First-principles data

compound, case, method, remark, conduction band offset (SnS2's edge minus the polar layer's) [eV], conduction band edge of SnS2 relative to the vacuum below the polar layer [eV]
ML SnS2/ML Ga2Se3 vdW heterostructure (Ga2Se3 in the polar α-In2Se3 phase), "1×1 SnS2 on the octahedral side of a 1×1 polar layer, the latter strained to match with its dipole pointing away from the interface", rev-vdW-DF2 with spin-orbit coupling, not checked against measurements, -0.409, -4.183